Calculated properties

* hexagonal GaN2Ti3 (P6_3/mmc), species: N2: r²SCAN average N2 desorption energy for complete release 7.88 eV per molecule, theoretical gravimetric N2 release capacity 11.6 %